Computed values

r²SCAN+rVV10 run on rhombohedral MgVS2 (R-3m, no. 166) finished: maximum on-site magnetic moment = 2.37 Bohr magnetons, net magnetization = 0.00 T, E(lowest non-FM order) − E(FM) = -117 meV per magnetic atom
r²SCAN+U run on AlV2O4 (I41/amd) finished: maximum on-site magnetic moment = 1.83 Bohr magnetons, net magnetization = 0.00 T, modulus of the electron spin polarization P(EF) = 0.00 %, E(lowest non-FM order) − E(FM) = -191.8 meV per magnetic atom
r²SCAN run on monoclinic Ho6ReO12 (P2_1/c, no. 14) (remark: 4f moments left out; the magnetic order is undecided) finished: maximum on-site magnetic moment = 0.39 Bohr magnetons, net magnetization = 0.05 T, E(lowest non-FM order) − E(FM) = 0.0 meV per magnetic atom
r²SCAN run on hexagonal Ba3Ir2O9 (P6_3/mmc, no. 194) finished: maximum on-site magnetic moment = 0.96 Bohr magnetons, net magnetization = 0.00 T